Computed values

PBEsol on HSE06 geometries predicts that the complex formed by a Ca dopant on a Ga site and a Mg dopant on a Ga site in α-GaN (charge -1, spin 1/2, about Cs symmetry, nucleus: Ga with 4 N at 1.94 to 1.95 Å, 3.35 Å from the atom with the most spin) has a CQ(⁶⁹Ga) of 3.69 MHz and a local spin population from Voronoi analysis of -0.001 electrons.